r2SCAN+rVV10 predicts that P6/mmm SrAg5(11-21) on I4/mmm TiH2(101) has a work per unit area to separate the interface into two free surfaces of 1.50 J m-2, a shortest interatomic distance across the interface of 2.04 angstrom and a contact potential difference V_CPD of -0.494 eV.
r2SCAN+rVV10 with HSE06 band edges predicts that P4/nmm NaMgAs(001) on P42/nmc ZrO2(100), fit 2 has a valence band offset ΔEv (positive if lower in ZrO₂) of 3.35 eV and a conduction band offset ΔEc (positive if lower in ZrO₂) of -0.584 eV.
r2SCAN+rVV10 predicts that Heusler Co₂MnGe(110)/cubic CsPbBr₃(110) has a shortest interatomic distance across the interface of 2.46 angstrom and an interface dipole of -0.208 eV.
r2SCAN+rVV10 predicts that orthorhombic RuAs₂(101)/cubic Si(100) has a work per unit area to separate the interface into two free surfaces of 2.33 J m-2, a shortest interatomic distance across the interface of 2.32 angstrom and an interface dipole of -0.119 eV.
r2SCAN+rVV10 gives rhombohedral LaAlO₃(11-20)/tetragonal CdZnTe₂(100) [zincblende (110)], fit 2 a work per unit area to separate the interface into two free surfaces of 0.718 J m-2, a shortest interatomic distance across the interface of 1.95 angstrom and an interface dipole of -0.908 eV.
r2SCAN+rVV10 gives fcc Ag(110)/trigonal CaZn₂As₂(0001) (remark: this method failed a lab check: work of separation) a work per unit area to separate the interface into two free surfaces of 1.27 J m-2.
r2SCAN+rVV10 gives δ-NbN(100)/trigonal Hf₂N₂S(0001) a shortest interatomic distance across the interface of 2.20 angstrom and an interface dipole of -1.10 eV.
r2SCAN+rVV10 predicts that tetragonal HfSiS(001)/tetragonal CuAl₂(110) has a work per unit area to separate the interface into two free surfaces of 0.641 J m-2, a shortest interatomic distance across the interface of 2.39 angstrom and a contact potential difference V_CPD of 0.245 eV.